Computed values

When CaSr$_2$SbO$_6$ (P2$_1$/c) is calculated with r2SCAN, the density ρ is 5.02 g cm⁻³, the energy relative to competing phases is 42 meV/atom, the E$_{coh}$ is 5.04 eV per atom and the DOS at the Fermi level is 0.43 per eV per atom.

We ran r2SCANh on Mo$_2$CaO$_7$ (P2$_1$) and found that its ε$_s$ is 5.7.